compound; space group; theory; modulus of rigidity [GPa]; Young's modulus E [GPa]; negative ratio of transverse to axial strain; crystallographic density Dx [g cm⁻³]; bulk modulus (K) [GPa]; universal anisotropic index
AlBa₂H₇; #15; r2SCAN meta-GGA; 19.7; 49.7; 0.26; 3.64; 34.1; 0.51
Al₂Sr₃Sb₄; #15; r2SCAN+rVV10; 22.9; 57.7; 0.26; 4.58; 39.2; 0.44
Ag₂Mg; #63; r2SCAN meta-GGA; 22.5; 61.7; 0.37; 7.51; 81.1; 2.1
Sc4GePTe2; P2/m; r2SCAN meta-GGA; 51.9; 128; 0.23; 4.94; 78.2; 0.37
L12 InZr₃; -; r2SCAN meta-GGA; 55.3; 140; 0.27; 7.25; 99.9; 0.77
ZnTi(SO4)3; R3c; r2SCAN meta-GGA; 33.4; 86.3; 0.29; 2.89; 59.6; 2.3
L1₂-ordered AgPt₃; -; r2SCAN meta-GGA; 64.2; 176; 0.37; 18.4; 223; 0.65
InFe₂CuSe₄; #121; r2SCAN meta-GGA; 20.4; 55.1; 0.35; 5.36; 61.1; 1.4